Calculated properties

Task: estimate the ωB97M-V//ωB97X-D3(BJ) result for the gas-phase dissociation TeH(NHtBu)⁻ (in loosely held pieces) → Te(NHtBu)⁻ + H (remark: not checked against measurements).
Answer: dissociation energy at 0 K 1.46 eV

Task: estimate the r2SCAN ΔSCF on r2SCAN+rVV10 geometries result for a C atom (in C6H7; bonded to H and 2 C, and to Ru of the surface; one of 4 alike) of reacted Pt(MeCp)Me3 (split into C2H6Pt (on Ru), C6H7 (on Ru) and CH3 (on Ru)) on clean Ru(0001) surface (surface coverage 0.99 nm⁻²) (remark: not checked against measurements; other products may be lower).
Answer: core-level C 1s binding-energy shift (relative to C bonded to H, 2 C and Pt in gaseous Pt(MeCp)Me3, a mean over 4 such atoms, after adding the adsorbate-free surface's work function) -1.05 eV, initial-state part of the C 1s shift (relative to C bonded to H, 2 C and Pt in gaseous Pt(MeCp)Me3, a mean over 4 such atoms, after adding the adsorbate-free surface's work function) 1.32 eV and final-state (screening) part of the C 1s shift (relative to C bonded to H, 2 C and Pt in gaseous Pt(MeCp)Me3, a mean over 4 such atoms, after adding the adsorbate-free surface's work function) -2.37 eV

Q: What does PBE0-D3(BJ)//ωB97X-D3(BJ) give for the gas-phase dissociation SbCl2(NEt2) → SbCl2 + NEt2 (remark: not checked against measurements)?
A: The bond dissociation energy at 0 K is 2.28 eV.

Task: estimate the DD-r2SCAN result for substitutional mercury on the germanium site in argutite (germanium oxide) (total spin moment of 2 μB in the 0 charge state and 1 μB in the -1 charge state) (remark: such barriers missed their lab check, and real ones can be far lower).
Answer: Marcus capture barrier (electron capture at charge 0) 1.05 eV, classical capture barrier from the configuration-coordinate curves (hole capture at charge -1) 0.62 eV and Marcus capture barrier (hole capture at charge -1) 0.49 eV

Q: What does harmonic transition-state theory on optB88-vdW//rev-vdW-DF2 give for the reaction Ni(EtCp)2* → Ni(cyclo[C(CHCH3)CHCHCHCH])(EtCp)* + H* on Ni/Si-terminated NiSi(111) precovered with 1.3 (EtCp) per nm² (1.54 nm² cell) (remark: the same calculation in rev-vdW-DF2 missed its lab check on clean surfaces' barriers)?
A: The log10 of the forward rate constant in s⁻¹ (200 °C) is 6.3, the log10 of the forward rate constant in s⁻¹ (300 °C) is 7.6, the log10 of the forward rate constant in s⁻¹ (400 °C) is 8.6 and the log10 of the backward rate constant in s⁻¹ (300 °C, per site at unit coverages) is -2.6.

Q: What does r2SCAN+rVV10 on rescaled r2SCAN geometries give for migration of the iodine interstitial in PtAl2 (platinum dialuminide) in Fm-3m (resting state: I_Pt + kicked-out Pt) (remark: not checked against measurements; the lowest interstitial has a host atom off its site, which may take a high barrier to reach; in the undisturbed crystal it would dissolve less, bind to vacancies much more strongly and perhaps move faster)?
A: The migration barrier for diffusion in three dimensions (without zero-point energy) is 2.60 eV and the migration barrier for diffusion in three dimensions (with zero-point energy from r2SCAN) is 2.59 eV.

Task: estimate the r2SCAN ΔSCF on r2SCAN+rVV10 geometries result for a C atom (in C5H7O; bonded to 2 C and O, and to 2 Ti of the surface) of reacted acetylacetone (enol) (split into C5H7O (on Ti), O (on Ti) and H (on Ti)) on clean Ti(0001) surface (surface coverage 0.84 nm⁻²) (remark: not checked against measurements; other products may be lower).
Answer: core-level C 1s binding-energy shift (relative to C bonded to O and 2 C in gaseous Hacac, 1.31, 1.38 and 1.49 Å from its heavy neighbours, after adding the adsorbate-free surface's work function) -2.82 eV, initial-state part of the C 1s shift (relative to C bonded to O and 2 C in gaseous Hacac, 1.31, 1.38 and 1.49 Å from its heavy neighbours, after adding the adsorbate-free surface's work function) 0.33 eV and final-state (screening) part of the C 1s shift (relative to C bonded to O and 2 C in gaseous Hacac, 1.31, 1.38 and 1.49 Å from its heavy neighbours, after adding the adsorbate-free surface's work function) -3.15 eV

Task: estimate the HSE06 result for a defect pair of substitutional hafnium on the aluminum site and substitutional silicon on the aluminum site in AlN (aluminium nitride) (charge +1, spin 1/2, about C1 symmetry, nucleus: Al with 4 N at 1.87 to 1.90 Å, 3.03 Å from the atom with the most spin) (remark: sensitive to the k-mesh; the isotropic part lacks core polarization).
Answer: principal ²⁷Al hyperfine value (smallest in size) 37.4 MHz, principal ²⁷Al hyperfine value (middle in size) 38.1 MHz and principal ²⁷Al hyperfine value (largest in size) 38.7 MHz

Task: estimate the r2SCAN result for a defect pair of substitutional phosphorus on the silicon site and substitutional phosphorus on the silicon site in zircon-type ZrSiO4 (charge 0, Cs symmetry, atom: the defect's P with the longer distance to its nearest O, with 3 O and 1 Si as neighbours) (remark: the structure may be metastable in r2SCAN).
Answer: on-site force constant (stiffest axis, with all other atoms held) 61.6 eV/Å², on-site force constant (middle axis, with all other atoms held) 38.7 eV/Å² and on-site force constant (softest axis, with all other atoms held) 36.7 eV/Å²

Task: estimate the HSE06 result for interstitial H near the interface of ZrO2/SiO2 on Si(001) (2.4 Å into the amorphous ZrO2 from interface 2, the first interface of SiO2 with ZrO2, bonded to 1 O at charge +1, bonded to 2 Zr at charge -1) (remark: one site in one model; one charge is only metastable; the H stays a proton, with its electrons on the stack's own atoms; not converged with the cell's size; this method missed its lab check; includes rebonding).
Answer: mass-weighted displacement ΔQ between the charge states (+1/0) 7.5 amu^½ Å

Q: What does r2SCAN give for an O atom (neighbours In at 2.08 Å (which has 5 O), In at 2.22 Å (6 O), In at 2.44 Å (5 O), In at 2.52 Å (5 O); 3.9 Å from the defect) at an O vacancy holding two H (charge 0; as two H on metals; the missing O was bonded to 3 In and 1 Zn; nearest metals In at 2.1 Å, In at 2.1 Å, Zn at 2.3 Å, In at 2.5 Å and Zn at 2.9 Å) in a-In–Ga–Zn–O with cation ratio In:Ga:Zn = 3:1:1 (remark: not checked against measurements; a learned potential made the glass; with the core hole its sign may differ)?
A: The initial-state O 1s binding-energy shift (relative to its element's mean in the defect-free film) is -0.20 eV and the initial-state O 1s binding-energy shift (relative to the same atom without the defect) is 0.37 eV.

Q: What does optB88-vdW//rev-vdW-DF2 give for the NiCl2* → NiCl* + Cl* elementary reaction on Si-terminated NiSi2 ((111) facet) with an Cl precoverage of 8.7 per nm² (lateral cell area: 1.15 nm²) (remark: the same calculation in rev-vdW-DF2 missed its lab check on clean surfaces' barriers; the saddle has no imaginary mode on a rigid slab; the surface itself rearranges)?
A: The energy of the transition state less that on the clean surface, both relative to the gas is 2.83 eV.

Task: estimate the LAK on r2SCAN geometries result for a Ga atom (bonded to 4 O; 3.80 Å from the defect) at an O vacancy holding one H (charge +1; as H on metal; the missing O was bonded to 2 Ga and 1 Zn; nearest metals Ga at 1.8 Å, Zn at 2.0 Å, Ga at 2.8 Å, Zn at 3.3 Å and Ga at 3.5 Å) in a-In–Ga–Zn–O with cation ratio In:Ga:Zn = 1:3:2 (remark: such values missed their lab check; a learned potential made the glass; includes a lasting rearrangement of the glass).
Answer: quadrupole coupling C_Q of ⁷¹Ga -11.7 MHz

Q: What does r2SCAN-D4//ωB97X-D3(BJ) give for the reactant complex of the gas-phase protolysis Ni(tmeda)Cl2 + (CH3)2NNH2 → Ni(CH3N(CH3)NH)(tmeda)Cl + HCl (triplet; tmeda: tetramethylethylenediamine) (remark: not checked against measurements)?
A: The enthalpy at 298 K relative to the separated reactants is -71.3 kJ/mol.

Task: estimate the HSE06-D3(BJ)//r2SCAN+rVV10 result for the etch step (*N)3SiF + CF4(g) → (*N)2SiF2 + *N(CF3) (CF4 breaking the Si-N back bond) on amorphous Si3N4 surface bearing 4.3 fluorine atoms and 4.3 NH groups per square nanometer (reacting Si: initial d(Si-F) = 1.58 Å, d(Si-N) = 1.73, 1.77, 1.80 Å, 1.73 Å bond broken, 1.16 nm² supercell) (remark: not checked against measurements; its edge-sharing tetrahedra may be unusually reactive; one patch of a glass that a learned potential made; one site of one small amorphous model; the surface is metastable, as it has a lower form).
Answer: reaction energy (from the separated reactants to the product) 0.90 eV

Task: estimate the HSE06 on r2SCAN geometries result for Zn dopant at an Ge lattice site, 1/2⟨110⟩{001} Lomer edge dislocation, in Ge (germanium) in Fd-3m (Burgers vector 1/2⟨110⟩, line along ⟨110⟩, glide plane (001), core structure: 5/7 ring, one defect per 16.1 Å of line) (remark: the same calculation in r2SCAN missed its lab check in Si; an electronic state is unsure; the crystal between the cell's cores is strongly sheared).
Answer: binding energy to the dislocation (positive if they attract, charge -2) 1.11 eV